CuAl2 [I4/mcm], free-standing 3.11 nm thick (110) film, 29 atomic layers, both faces Al-terminated and cut 1.35 Å above the next Al layer / PBEsol on rescaled r2SCAN geometries / Fermi-level DOS per atom 0.360 states/(eV atom)